Simulation summary

## (101̄0)-oriented O3-LiMoO₂ surface, 4.0 Å slab
HSE06 hybrid DFT results
calculated band gap: 0.0 eV

## ZrNbVGe6 (P2)
r2SCAN meta-GGA results
calculated band gap: 0.0 eV

## TiAg, (101) film, about 14 Å thick, with Au for the outermost Ag
DFT (PBEsol) results
calculated band gap: 0.0 eV

## tetragonal zirconium palladium hydride Zr₂PdH₂ (I4/mmm)
HSE06 hybrid DFT results
calculated band gap: 0.0 eV

## Al3PAs2 (Cmc21), (110) surface, 11.9 Å film
DFT (PBEsol) results
calculated band gap: 1.6 eV

## GaAlN2 (Pna21)
DFT-LDA results
calculated band gap: 3.2 eV

## (001)-oriented orthorhombic scandium germanide ScGe₃ surface (Cmcm), 9.5 Å slab
HSE06 hybrid DFT results
calculated band gap: 0.0 eV

## AgCu2Sn4 (R-3m), (10-11) surface, 11.2 Å film
HSE06 hybrid DFT results
calculated band gap: 0.0 eV